compound	symmetry	case	method	r2SCAN rms vibrational amplitude of Ca per Cartesian direction at 298 K [Å]
Ca4PtO6	R-3c	element: Ca	r2SCAN, harmonic	0.081
Ca4NiO6	R-3c	element: Ca	r2SCAN, harmonic	0.076